DFT results

Tb-substituted m-phase HfO2 (P21/c) with a Tb cation fraction of 6.25% and a compensating O-vacancy fraction of 1.56%, unstressed, disorder represented by a single Hf30Tb2O63 quasirandom cell by r2SCAN+rVV10 -> mean Bader charge of Tb 2.20 e, mean Bader charge of Hf 2.72 e, mean Bader charge of O -1.36 e